Simulation summary

An O atom (of a hydroxyl; neighbours Ga at 1.98 Å (which has 5 O), Zn at 2.04 Å (5 O), Ga at 2.26 Å (5 O); H at 0.967 Å; 0.97 Å from the defect) at interstitial H (charge +1; as a hydroxyl; nearest metals Zn at 2.4 Å, Ga at 2.6 Å, Ga at 2.6 Å, In at 3.1 Å and Zn at 3.2 Å) in a-InGaZnO₄ at a low density of 5.53 g/cm³ (1 eV smearing, energy calibration from the experimental ZnO peak position) was studied in r2SCAN with a full core hole (remark: not checked against measurements; a learned potential made the glass), where its peak cross-section of the O K-edge absorption (1st of 3 peaks) equals 1.31 Mb, its peak cross-section of the O K-edge absorption (2nd of 3 peaks) equals 0.88 Mb and its peak cross-section of the O K-edge absorption (3rd of 3 peaks) equals 0.39 Mb.